First-principles data

According to rev-vdW-DF2 with HSE06 band edges, a bismuth atom occupying an antimony lattice site (Bi(Sb)) in ordered AlSb0.75As0.25 (space group P-43m) (an ordered alloy, with the pure elements as reservoirs) (remark: not checked against measurements) has a defect formation energy with EF halfway between the VBM and CBM of 0.56 eV and a preferred defect charge q with the electron chemical potential at mid-gap of 0.00 e.